HSE12 gives tetragonal actinium oxybromide(1 0 0) surface (P4/nmm) (8.5 Å film) an E_vac − E_CBM of 1.3 eV.

HISS predicts that tetragonal Hf5Co4Zn(1 1 0) surface (P4/mmm) (6.7 Å film) has a computed Eg of 0.0 eV.

MACE-MPA-0 (machine-learned potential) gives Ag substituting for Ni (AgNi) in tetragonal Zr2PdNiCu2In2 (P-4m2) (1 in 4) a substitutional energy of 0.7 eV.

HSE predicts that Zr4Fe2Pt2SbAs3 (C2) has an enthalpy of mixing ΔH_mix from the I-42d end members Zr2FePtSb2 and Zr2FePtAs2 of 17.67 meV/atom.

HSE gives GeO (Pca21) a computed largest Eg near the Fermi energy of 2.711 eV and a computed ε(lowest unoccupied) − ε(highest occupied) of 2.711 eV.

DFT-LDA gives a neutral Zn self-interstitial (Zn_{i}) in monoclinic Hg3Zn3Se4Te2 (Cm) (36-atom cell) a computed ε(lowest unoccupied) − ε(highest occupied) of 0.000 eV.

r²SCAN predicts that As substituting for Si (AsSi) in hexagonal Nb4AlSiC2 (P-6m2) (1 in 4) has an electronic DOS in a window of about ±0.4 eV centered on the Fermi energy of 0.343 states/eV per atom.

HSE predicts that N substituting for S (NS) in tetragonal K2Li2SSe (P4mm) (1 in 4) has a substitutional energy of 5.4 eV.

GGA-PBEsol predicts that tetragonal FeIr2Pt(1 0 0) surface (I-4m2) (7.6 Å film) has a surface formation energy of 2.8 J m-2.

GGA-PBEsol gives the (100) surface of YInGaN3 (P21) (10.6 Å film) a computed Eg of 1.3 eV.

GGA-PBEsol gives Sn substituting for In (SnIn) in tetragonal Mg2Rh3In (P4/mmm) (1 in 4) an electronic DOS in a window of about ±0.4 eV centered on the Fermi energy of 0.456 states/eV per atom.

HISS gives rhombohedral Sc2Pd3Sn2(11-20) surface (R3m) (6.8 Å film) a computed Eg of 0.0 eV.

HSE gives trigonal MgPb2S2Se(11-20) surface (P3m1) (10.1 Å film) a valence band maximum below the vacuum level of 4.9 eV.

r²SCAN+SOC predicts that monoclinic ScBiS3 (P21/m) has a directional harmonic mean hole mass ⟨1/mh*⟩⁻¹ of 0.671 mₑ.

HSE gives tetragonal TiRhCu2(1 0 0) surface (I4/mmm) (7.1 Å film) a work function φ of 4.3 eV.

r²SCAN gives cubic RuAl12(0 0 1) surface (Im-3) (11.2 Å film) an average nearest-neighbor distance of 2.657 Å, a film thickness measured between the outermost atomic centers of 10.10 Å and a minimum interatomic distance of 2.580 Å.